amorphous In-Ga-Zn oxide (In:Ga:Zn = 2:1:3), In atom (bonded to 5 O and 1 H; to 5 O without the defect; 1.93 Å from the defect) at interstitial H (charge -1; as H on metal; nearest metals Ga at 1.6 Å, In at 1.9 Å, Zn at 2.7 Å, Zn at 3.0 Å and Ga at 3.2 Å) by r²SCAN (remark: such values missed their lab check, which had only other elements; a learned potential made the glass; usually not the lowest form at this charge) -> QCC C_Q for In-115 262 MHz, EFG asymmetry parameter η 0.79
gaseous Al(NEtMe2), name: (ethyldimethylamine)aluminium by binary-encounter-Bethe (BEB) theory on G0W0 levels//ωB97X-D3(BJ) (remark: not checked against measurements) -> electron energy at the ionization cross section maximum 60 eV
Al(CH<sub>3</sub>CH(CH<sub>2</sub>)CH<sub>3</sub>)3* on Al-terminated NiAl(100) by r2SCAN+rVV10//rev-vdW-DF2 (remark: the same calculation in rev-vdW-DF2 missed its lab check on binding energies; some starts fell apart, so it may be short-lived) -> harmonic free energy of adsorption at 10 Pa and 200 °C -0.46 eV, harmonic free energy of adsorption at 10 Pa and 300 °C -0.15 eV, harmonic free energy of adsorption at 10 Pa and 400 °C 0.15 eV
β-Si<sub>3</sub>N<sub>4</sub>(0001) (NH<sub>2</sub>: 6.0/nm², NH: 6.0/nm²), reaction Si-N-H* + Si2Cl6 → Si-N-Si(SiCl3)Cl2* + HCl (next cycle's ligand exchange; following N-H* + SiCl4 → N-SiCl3* + HCl and then N-SiCl3* + NH3 → N-SiCl2(NH2)* + HCl and then N-SiCl2(NH2)* + NH3 → N-SiCl(NH2)2* + HCl and then N-SiCl(NH2)2* + NH3 → N-Si(NH2)3* + HCl; the grafted Si is bonded to one NH of the surface; SiCl3 = trichlorosilyl), periodic cell with a 1.50 nm² cross section by transition-state theory on rev-vdW-DF2//r2SCAN+rVV10 (remark: r2SCAN+rVV10 missed its lab check on barriers; the products lie above the transition state) -> base-10 log of the elementary-step rate constant, in s⁻¹, from the adsorbed initial state at 100 °C 10.8, base-10 log of the elementary-step rate constant, in s⁻¹, from the adsorbed initial state at 200 °C 11.4, base-10 log of the elementary-step rate constant, in s⁻¹, from the adsorbed initial state at 300 °C 11.8, base-10 log of the elementary-step rate constant, in s⁻¹, from the adsorbed initial state at 400 °C 12.2
one adsorbed P atom on an Hf(0001) substrate by transition-state theory on PBEsol (remark: the same calculation in r2SCAN+rVV10 missed its lab check on barriers) -> hopping rate per path in the easiest direction at 25 °C 7e+10 s⁻¹, hopping rate per path in the easiest direction at 100 °C 1.6e+11 s⁻¹
Si(111):H (1 H per top Si), etch step H2O2(g) → H2O (near the surface, with no covalent bond to it) + O (on a further Si), with the surface's Si-Si parted, and Si-H formed (the first reaction of H2O2 near the Si-Si back bond of (*Si)3Si(OH)), periodic slab with a lateral area of 1.15 nm² by HSE06-D3(BJ)//r2SCAN+rVV10 (remark: not checked against measurements) -> energy of adsorption before reaction (negative = favourable) -0.41 eV, product energy relative to the separated reactants -3.06 eV
the aqueous reaction H2O + [Si(O)(OSiH3)3]⁻ → SiH3(OH) + [Si(O)(OH)(OSiH3)2]⁻, undissociated molecules at 1 mol/L in pure water, no explicit solvent by PBE0-D3(BJ)/SMD//B3LYP-D4 (remark: checked against only a few measurements) -> change in Gibbs energy on reaction at 25 °C 9.4 kJ mol⁻¹
intermediate of the gas-phase ligand exchange Al(C2H5)2(CH3) + Al(CH3)3 → Al(C2H5)(CH3)2 + Al(C2H5)(CH3)2, total spin 0, having both the existing and the new bonds by r2SCAN-D4//ωB97X-D3(BJ) (remark: not checked against measurements) -> enthalpy minus the summed enthalpies of the isolated reactants, all at 298 K -98.2 kJ mol⁻¹
diamond (C), sulfur at a substitutional site, spin-polarized, total moment 0 μB at charge state +2 and 1 μB at charge state +1 by HSE (remark: such barriers missed their lab check, and real ones can be far lower) -> Marcus-theory energy barrier to hole capture, initial charge +1 2.09 eV
reaction RhCp(CO)2* → Rh(CO)2* + (Cp)* on Rh(211) precovered with 1.7 (Cp) per nm², simulation cell of 1.78 nm² in the surface plane by RPBE//rev-vdW-DF2 (remark: the layer rearranges into a higher form than its reference, and a lower one may exist; the search may have missed a lower arrangement of the layer) -> TS energy vs. gas-phase reactant -0.91 eV
non-crystalline In-Zn oxide of metal composition In:Zn = 1:3, O atom (bonded to 2 In and 2 Zn; 2.38 Å from the defect) at interstitial H (charge -1; as H on metal; nearest metals Zn at 1.7 Å, Zn at 1.8 Å, Zn at 2.4 Å, Zn at 3.0 Å and Zn at 3.3 Å) by LAK on r2SCAN geometries (remark: such values missed their lab check; a learned potential made the glass; it may ionize in a larger cell; usually not the lowest form at this charge) -> C_Q(¹⁷O) 3.15 MHz
amorphous multicomponent oxide with In, Ga and Zn cations in a mole ratio of 1:1:2, O atom (neighbours Ga at 1.97 Å (which has 4 O), Ga at 1.98 Å (4 O), Zn at 1.99 Å (4 O), In at 2.31 Å (5 O); 1.99 Å from the defect) at an O vacancy (charge +2; the missing O was bonded to 1 Ga and 3 Zn; nearest metals Zn at 1.7 Å, Zn at 2.4 Å, Ga at 2.4 Å, Zn at 3.0 Å and Ga at 3.3 Å), spectral broadening 1 eV, measured ZnO peak used as the energy calibration standard by LAK with a full core hole on r2SCAN geometries (remark: such values missed their lab check; a learned potential made the glass; includes a lasting rearrangement of the glass) -> O K-edge XANES onset energy at σ = 0.25 Mb 531.89 eV, O K-edge XAS centroid (528–548 eV) 538.80 eV, O K-edge XAS peak position (1st of 4 peaks) 534.2 eV, O K-edge XAS peak position (peak 2 of 4) 538.1 eV, energy of the 3rd of 4 peaks in the O K-edge XAS spectrum 541.8 eV, position of the 4th of 4 absorption peaks at the O K edge 545.3 eV
S/GaN(10-10) (single adatom, bare surface) by GGA-PBEsol (remark: the same calculation in r2SCAN+rVV10 missed its lab check on barriers; the program warned about an electronic state; assumes that the spin changes freely along the path) -> activation energy for adatom hopping in the second easiest direction 1.812 eV
AlN, substitutional silicon impurity at the aluminum site adjacent to a nitrogen-site vacancy, spin-polarized, total moment 1 μB at charge state +1 and 0 μB at charge state 0 by DD-r2SCAN (remark: such barriers missed their lab check, and real ones can be far lower) -> height of the crossing point above the initial-state minimum in the configuration coordinate diagram, electron capture at q = +1 0.84 eV, non-radiative electron-capture barrier by Marcus theory, starting from charge state +1 0.66 eV
Ni<sub>2</sub>Al<sub>3</sub> (P-3m1, No. 164), argon interstitial, lowest-energy site, Ar coordinated by 4 Al and 1 Ni, host Al/Ni atoms pushed off their lattice sites by r²SCAN -> Ar vibrational energy ħω (lowest of three modes, frozen host lattice) 21 meV, ħω_2 of Ar in the frozen host (ω<sub>1</sub> ≤ ω<sub>2</sub> ≤ ω<sub>3</sub>) 26 meV, vibrational quantum hν of Ar in a rigid host (stiffest of three modes) 36 meV
MoN (Pnma, No. 62), rhenium diffusion by exchange with a vacancy, substituting for Mo, with an Mo vacancy partner, cell setting b < c < a, rich conditions bounded by the elemental phases or by spontaneous vacancy formation, other compounds neglected by RPBE on r2SCAN geometries (remark: the same calculation in r2SCAN missed its lab check; the perfect host can distort, which makes this less sure; diffusion in real samples may be far faster) -> diffusion activation energy at the equilibrium vacancy concentration under Mo-rich conditions 3.03 eV, diffusion activation energy at the equilibrium vacancy concentration under N-rich conditions 2.59 eV
tetragonal (P42/nmc) Hf0.5Zr0.5O2 with Ba on 6.25% of the cation sites and W on 6.25% of the cation sites, stress-free, one quasi-random Hf14Zr14Ba2W2O64 cell by GGA-PBEsol (remark: not checked against measurements; the tetragonal cell is distorted, and is tetragonal only on average) -> calculated band gap (counting any defect levels) 2.85 eV
non-crystalline Ga-Zn oxide of metal composition Ga:Zn = 1:5, O atom (bonded to 1 Ga and 3 Zn; 3.58 Å from the defect) at interstitial H (charge -1; as H on metal; nearest metals Zn at 1.6 Å, Zn at 1.8 Å, Zn at 3.0 Å, Zn at 3.0 Å and Zn at 3.2 Å) by r²SCAN (remark: not checked against measurements; a learned potential made the glass; usually not the lowest form at this charge; without the cell's charged background, about 0.2 eV higher per unit of positive charge; with the core hole its sign may differ) -> initial-state contribution to the O 1s binding energy shift from the average over O atoms in the defect-free film 0.37 eV, defect-induced initial-state shift in the O 1s binding energy of the same atom -0.09 eV
the gas-phase protolysis NbH2F3 + H2 → NbH3F2 + HF by ωB97M-V//ωB97X-D3(BJ) -> transmission coefficient κ (Eckart tunneling, highest TS, 100 °C) 1.5, transmission coefficient κ (Eckart tunneling, highest TS, 200 °C) 1.3, transmission coefficient κ (Eckart tunneling, highest TS, 300 °C) 1.2, transmission coefficient κ (Eckart tunneling, highest TS, 400 °C) 1.1
wet-etch hydrolysis of the Si-O bond of Si(C<sub>6</sub>H<sub>5</sub>)(OH)<sub>2</sub>-OSiH<sub>3</sub> by water with H<sub>3</sub>PO<sub>4</sub> as helper (cluster stand-in for a low-k film or silane monolayer), 3 extra explicit H2O, [etchant] = 1 M, associative pathway by ωB97M-V/C-PCM//B3LYP-D4 (remark: this method missed its lab check; the change with temperature is unreliable) -> common logarithm of the transition-state theory (TST) rate per bond per second in 1 molar etchant at 80 °C -2.7, common logarithm of the transition-state theory (TST) rate per bond per second in 1 molar etchant at 160 °C -2.0
the reaction cyclo[CH(SiH)CHCHCHCH]* → (Cp)* + SiH* on Co/Si-terminated CoSi2(110) by rev-vdW-DF2 (remark: this method missed its lab check) -> barrier height from the adsorbed reactant to the transition state 0.61 eV
WN (Pm-3m, No. 221), V_N–O complex, O in 4-fold W coordination by RPBE on rescaled r2SCAN geometries (remark: not checked against measurements; the lowest interstitial has a host atom off its site, which may take a high barrier to reach; in the undisturbed crystal it would dissolve less, bind to vacancies much more strongly and perhaps move faster) -> E<sub>b</sub> of interstitial O to the vacancy (no ZPE, E<sub>b</sub> > 0 for attraction) 3.19 eV, vacancy trap binding energy for the oxygen interstitial (attraction positive, r2SCAN ZPVE included) 3.19 eV
supported W_6 cluster on bare IrO<sub>2</sub>(110), most stable flat-lying geometry by r2SCAN+rVV10 (remark: may include a change of the surface itself; the thin slab distorts) -> shortest W-W bond length in the cluster 2.47 angstrom, min. distance to a surface oxygen atom 1.97 angstrom, q<sub>B</sub>(cluster) 4.80 e, Hirshfeld-partitioned net spin moment on the supported cluster 1.2 Bohr magnetons, E<sub>adh</sub> (vs. isolated cluster at its as-adsorbed geometry, positive if bound) 23.86 eV
the gas-phase dissociative ionization e⁻ + AlCl(NMe2) → AlCl + NMe2⁺ (rearranged) + 2 e⁻ by CCSD(T)//ωB97X-D3(BJ) (remark: not checked against measurements) -> reaction threshold energy from thermochemistry at 0 K 7.66 eV